## Mo2C(111) [Pbcn]/Si2N2O(110) [Cmc21], lattice match 2
r²SCAN+rVV10 results
minimum distance across the interface d_min: 1.91 Å
interface dipole potential step ΔV: -0.765 eV

## Fm-3m YSe(100) on P-3m1 Rb2PtC2(10-10)
r²SCAN+rVV10 with HSE06 band edges results
remark: this method failed a lab check: a barrier's change between two metals on one substrate
electron barrier height: 1.20 eV
hole barrier height: 0.283 eV

## AgCuS(010) [Cmcm] with an Al(100) [Fm-3m] overlayer
r²SCAN+rVV10 with HSE06 band edges results
remark: this method failed a lab check: a barrier's change between two metals on one substrate
electron barrier height: 0.237 eV
hole barrier height: 0.892 eV

## Ni(111) [Fm-3m]/Ni3Si(111) [Pm-3m]
r²SCAN+rVV10 results
work of separation: 4.80 J/m^2
minimum distance across the interface d_min: 2.43 Å
Φ(Ni) − Φ(Ni3Si): -0.176 eV

## P42/mnm TaO2(110) on P21/c La2SiO5(010)
r²SCAN+rVV10 with HSE06 band edges results
remark: this method failed a lab check: a barrier's change between two metals on one substrate
electron barrier height: 1.71 eV
hole barrier height: 4.53 eV

## YSi2(11-20) [P6/mmm]/CdZnTe2(100) [P-4m2] [zincblende (110)], lattice match 3
r²SCAN+rVV10 results
minimum distance across the interface d_min: 2.73 Å
interface dipole potential step ΔV: -0.740 eV

## bilayer NbSe2Br2
r²SCAN+rVV10 results
remark: this method failed a lab check: work of separation
work of separation: 0.233 J/m^2

## CaMg2Sb2(0001) [P-3m1]/Ga2AsP(100) [P-4m2] [zincblende (110)]
r²SCAN+rVV10 results
work of separation: 0.897 J/m^2
minimum distance across the interface d_min: 2.48 Å
interface dipole potential step ΔV: -1.44 eV